According to PBEsol+SOC, orthorhombic Ag2EuSi2 [No. 69] has a density of states within about 0.4 eV of the Fermi energy of 1.210 states/eV per atom, a highest spin moment of any atom of 6.407 μB and a largest magnitude of the atomic orbital moment μL of 0.509 μB.
According to DFT-HSE06, orthorhombic ordered Ir2Si0.5Ge0.5 [No. 31] has a calculated E_gap of 0.00 eV.
According to DFT-HSE06, rhombohedral Sn2Ir3Ti2 [No. 160] (remark: doubtful: it includes the strain energy of another functional's geometry) has a heat of formation of -0.74 eV per atom.
At the DFT-r2SCAN level, VCrFeSi [F-43m] (remark: doubtful) shows a density of states within about 0.2 eV of the Fermi energy of 0.506 states/eV per atom, an average band velocity magnitude at EF of 2.412 10⁵ m/s, a spin polarization ratio near the Fermi energy of -99.78 %, a Hill shear modulus of 129.8 GPa, a Hill Young's modulus EH of 329.8 GPa and an elastic tensor component C11 of 376.5 GPa.
At the GAM level, a neutral palladium antisite on the vanadium site (Pd_{V}) in orthorhombic Cu3Pd4V [No. 51] (32-atom cell, from the pure elements) (remark: doubtful: it includes the strain energy of another functional's geometry) shows a defect formation energy of -0.63 eV.
At the LDA+SOC level, a sheet of trigonal As [No. 164] (2 layers) shows an ionization potential (IP) of 5.25 eV.
At the DFT-r2SCAN level, a (111) film of CmPd3 (about 7 Å thick, with Pb for the outermost Cm) shows an electron work function of 4.40 eV.
According to r2SCAN+D3(BJ), a neutral Hf vacancy (site 1 of 2) in Hf4TiS10 [P-3m1] (45-atom cell) has an avg. 1NN radial relaxation around the defect (+ outward, − inward) of -0.251 Å and a maximum host-atom displacement of 0.923 Å.
At the DFT-PBEsol level, orthorhombic ordered CaHf1.5Zr0.5Ir2 [No. 21] shows an atomic volume of 21.6 Å³ per atom.
According to DFT-HSE06, a neutral vacancy on the oxygen sublattice (VO) (site 2 of 2) in rhombohedral ZrPbSc2O6 [No. 146] (30-atom cell) has an avg. 1NN radial relaxation around the defect (+ outward, − inward) of 0.075 Å and a maximum host-atom displacement of 0.440 Å.
According to vdW-DF-cx, a (100)-oriented monoclinic CSi7 surface [No. 12] (7.5 Å film) has a density of states within about 0.2 eV of the Fermi energy of 0.336 states/eV per atom.
According to DFT-PBEsol, Ta9Ni2S6 [P-62m] has a density of states within about 0.4 eV of the Fermi energy of 0.453 states/eV per atom.
According to rSCAN, YIr3AlB [P63/mmc] (remark: doubtful: it includes the strain energy of another functional's geometry) has a heat of formation of -0.66 eV per atom.
At the DFT-PBEsol level, monoclinic ordered In0.25Al0.25Ga0.5As0.5Sb0.5 [No. 8] shows a bulk modulus B0 of 56 GPa.
At the r2SCAN+rVV10 level, monoclinic ZrTl4Te4 [No. 12] (remark: doubtful: it includes the strain energy of another functional's geometry) shows a heat of formation of -0.57 eV per atom.
At the revTPSS level, a (100)-oriented tetragonal MgLiBN2 surface [No. 119] (15.1 Å film) (remark: doubtful: it includes the strain energy of another functional's geometry) shows a surface energy γ of 0.69 J/m².
At the DFT-r2SCAN level, monoclinic AuPd2Co3Y6C3 [No. 12] shows a volumetric mass density of 7.205 g/cm³, an avg. NN distance rNN of 2.322 Å, a unit-cell edge length a of 10.06 Å, a b of 7.029 Å, a length of lattice vector c of 7.901 Å and a ∠(a, c) of the conventional cell of 107.6 °.
At the DFT-r2SCAN level, a palladium dopant on a nickel site (PdNi) in L12 Ni3Si (1 in 24) shows a unit-cell edge length a of 3.483 Å, an average distance from the dopant site to its 12 nearest neighbors of 2.518 Å and a relative change in volume per atom of 1.637 %.
At the DFT-r2SCAN level, orthorhombic ordered Hg0.5Zn0.5S [No. 26] shows a heat of formation of -0.60 eV per atom.
According to rMS-RPBEl, a (101)-oriented tetragonal IrCs2Cl4Br2 surface [No. 139] (11.9 Å film) has a net spin moment of 0.11 μB per atom.
Experiment gives In2Ge2O7 (C2/m) a band gap of 4.43 eV. According to vdW-DF3-opt2, thortveitite-type In2Ge2O7 [No. 12] has a calculated widest band gap in the vicinity of the Fermi level of 1.866 eV and a calculated highest occupied to lowest unoccupied eigenvalue gap of 1.866 eV.
According to DFT-r2SCAN, a (110)-oriented cubic AlAu2Ti surface [No. 225] (11.3 Å film) has an avg. NN distance rNN of 2.748 Å, a film thickness measured between the outermost atomic centers of 9.068 Å and a minimum nearest-neighbour distance of 2.739 Å.
At the DFT-PBEsol level, tetragonal WO3 [No. 129] (remark: doubtful: two programs disagree under PBEsol) shows an elastic tensor component C33 of 240.5 GPa, a ν (Hill average) of 0.273 and a speed of sound (longitudinal, polycrystalline) of 6.813 km/s.
According to DFT-r2SCAN, a phosphorus dopant on a selenium site (PSe) in tetragonal InAg2BSe4 [No. 82] (1 in 16) (remark: doubtful: a missing or small moment may come from starting with too little spin, or none) has a calculated widest band gap in the vicinity of the Fermi level of 0.862 eV and a calculated highest occupied to lowest unoccupied eigenvalue gap of 0.000 eV.